Computed values

[HSE06 hybrid DFT] Cu2CdSiO4 (space group #82): total magnetic moment per atom = 0.00 μB/atom
[r2SCAN+rVV10] SmBiO2Br2 (space group #99) (remark: 4f moments left out): total magnetic moment per atom = 0.00 μB/atom
[r2SCAN meta-GGA] Hf2CoCuSn2 (space group I-42d): total magnetic moment per atom = 0.00 μB/atom
[vdW-DF-cx] α-bismuth telluride: total magnetic moment per atom = 0.00 μB/atom
[HSE06 hybrid DFT] SZO (space group #63): total magnetic moment per atom = 0.00 μB/atom
[r2SCAN meta-GGA] Cu3Ga (space group #194): total magnetic moment per atom = 0.00 μB/atom
[r2SCAN+rVV10] antiperovskite Ca3BiN (space group Pm-3m): total magnetic moment per atom = 0.00 μB/atom
[r2SCAN meta-GGA] Ca5Ga2N4 (space group #64) (remark: the magnetic order is undecided): total magnetic moment per atom = 0.06 μB/atom
[r2SCAN meta-GGA] Li5Ni7O12 (space group #5): total magnetic moment per atom = 0.00 μB/atom
[HSE06 hybrid DFT] zirconium silicate (space group #141): total magnetic moment per atom = 0.00 μB/atom
[r2SCAN meta-GGA] TaGeSi (space group #153): total magnetic moment per atom = 0.00 μB/atom
[HSE06 hybrid DFT] Sr6YIn(BO3)6 (space group #148): total magnetic moment per atom = 0.00 μB/atom
[r2SCAN meta-GGA] Hf5TiC5 (space group #12): total magnetic moment per atom = 0.00 μB/atom
[HSE06 hybrid DFT] KNaNdTaO5 (space group #129) (remark: 4f moments left out): total magnetic moment per atom = 0.00 μB/atom
[GGA-PBEsol] La3Co2Sn7 (space group #65): total magnetic moment per atom = 0.00 μB/atom
[r2SCAN meta-GGA] zinc-blende copper(I) bromide: total magnetic moment per atom = 0.00 μB/atom
[r2SCAN meta-GGA] Hf5MoN6 (space group C2/m): total magnetic moment per atom = 0.00 μB/atom
[r2SCAN meta-GGA] CdGa2Se2S2 (space group #5): total magnetic moment per atom = 0.00 μB/atom
[r2SCAN+rVV10] CuZnZrTe3 (space group C2/m): total magnetic moment per atom = 0.00 μB/atom
[r2SCAN meta-GGA] niobium diarsenide (space group #12): total magnetic moment per atom = 0.00 μB/atom
[HSE06 hybrid DFT] M'-type terbium tantalate (remark: 4f moments left out): total magnetic moment per atom = 0.00 μB/atom
[HSEsol] CaYBiSe4 (space group #10): total magnetic moment per atom = 0.00 μB/atom
[r2SCAN meta-GGA] Sr7CoRh8Te8O48 (space group #1) (remark: the magnetic order is undecided): total magnetic moment per atom = 0.15 μB/atom
[r2SCAN meta-GGA] YHf4N6 (space group #12): total magnetic moment per atom = 0.00 μB/atom
[r2SCAN+rVV10] Cu3GeTe4 (space group #121): total magnetic moment per atom = 0.00 μB/atom
[r2SCAN+rVV10] hafnium diselenide (space group #166): total magnetic moment per atom = 0.00 μB/atom
[r2SCAN meta-GGA] CaCu6O6F2 (space group R-3m): total magnetic moment per atom = 0.00 μB/atom
[r2SCAN meta-GGA] BaSr11Cu12Sc12Se36 (space group #44): total magnetic moment per atom = 0.00 μB/atom
[r2SCAN meta-GGA] AgSi29N40 (space group #6): total magnetic moment per atom = 0.04 μB/atom
[r2SCAN meta-GGA] AgPd3S4 (space group #223) (remark: the magnetic order is undecided): total magnetic moment per atom = 0.04 μB/atom
[GGA-PBEsol] Zr4AlN2 (space group #63): total magnetic moment per atom = 0.00 μB/atom
[r2SCAN meta-GGA] Ho4Mg3Ni2 (space group #10) (remark: 4f moments left out): total magnetic moment per atom = 0.00 μB/atom